DFT results

When In2WO4 (P-3m1) is calculated with r2SCAN meta-GGA, the net magnetic moment is 0.00 μB/atom. When CrKr₂F₁₀ (R3̄m) is calculated with r2SCANh, the net magnetic moment is 0.00 μB/atom.